Calculated properties

cesium thallium gallium fluoride CsTl₂GaF₆ in R3̄m
functional: r2SCAN
hole mass (in the ab plane): 1.8 m_e

silver zinc aluminum selenide AgZn₂AlSe₄ in I4̄2m
functional: r2SCAN
electron mass (in the ab plane): 0.15 m_e
electron mass (along c): 0.15 m_e

MnRh₂Te₂Se₂ in C2/m
functional: r2SCAN
mean Bader charge (Mn): 1.11 e
mean Bader charge (Rh): 0.00 e
mean Bader charge (Te): 0.08 e
mean Bader charge (Se): -0.63 e

lanthanum yttrium telluride LaY₆Te₈ in Fm3̄m
functional: r²SCAN+rVV10
remark: metallic, and in good metals electrons carry most of the heat
bulk over shear modulus: 1.76
longitudinal sound speed: 4.11 km/s
transverse sound speed: 2.34 km/s
mean sound speed: 2.60 km/s
Debye temperature: 247 K
minimum lattice thermal conductivity: 0.50 W/(m K)

platinum rhodium antimonide Pt₂RhSb in P4/mmm
functional: r2SCAN
calculated band gap with spin-orbit coupling: 0.00 eV

intermetallic Y₄Ag in I4/m
functional: r2SCAN
plasma frequency: 1.70 eV
rms Fermi velocity: 1.86 ×10⁵ m/s
resistivity times mean free path: 37.1 ×10⁻¹⁶ Ω m²
lowest plasma frequency: 1.57 eV
highest plasma frequency: 1.94 eV
resistivity times mean free path along best axis: 30.3 ×10⁻¹⁶ Ω m²

titanium monosilicide (TiSi) in Cmcm
functional: r2SCAN
colour CIELAB (L*): 75
colour CIELAB (a*): 0.00
colour CIELAB (b*): 2
colour CIELAB (C*): 2

intermetallic FeIr₃ in Pm3̄m
functional: r2SCAN
bulk modulus: 307 GPa